Computed values

rhombohedral BaMg2Zn in R3m, #160; r2SCAN meta-GGA; magnetic moment 0.09 μB/atom
monoclinic Yb4AmO(BO3)3 in Cm, #8; r2SCAN meta-GGA; magnetic moment 0.02 μB/atom
cubic Zn3MnSe4 in P-43m, #215; r2SCAN meta-GGA; magnetic moment 0.00 μB/atom
Cu3MgO4 in Pmm2; r2SCAN meta-GGA; magnetic moment 0.00 μB/atom
Tl2VI4Cl2 in C2/m; r2SCAN+U+rVV10; magnetic moment 0.11 μB/atom
rhombohedral K2PuW3O12 in R-3m, #166; r2SCAN meta-GGA; magnetic moment 0.00 μB/atom
monoclinic Ba2CuF6 in C2/m, #12; r2SCAN meta-GGA; magnetic moment 0.00 μB/atom
hexagonal Ti4CuZnC2 in P-6m2, #187; r2SCAN meta-GGA; magnetic moment 0.05 μB/atom
K2LiVF6 in Fm-3m; r2SCAN+U; magnetic moment 0.20 μB/atom
tetragonal MnFe3Ir12 in P4/mmm, #123; r2SCAN meta-GGA; magnetic moment 0.00 μB/atom
RaMnCl5 in Cc; r2SCAN+U+rVV10; magnetic moment 0.00 μB/atom
orthorhombic CrFeRh2 in Pmmm, #47; r2SCAN meta-GGA; magnetic moment 0.00 μB/atom
triclinic Fe5W(PO4)6 in P1, #1; r2SCAN+U; magnetic moment 0.33 μB/atom
elpasolite Cs2NaGdF6; r2SCAN meta-GGA; magnetic moment 0.70 μB/atom
tetragonal Hf4CoGe in I422, #97; r2SCAN meta-GGA; magnetic moment 0.00 μB/atom
tetragonal Co2Rh9Zn in P4/mmm, #123; r2SCAN meta-GGA; magnetic moment 0.67 μB/atom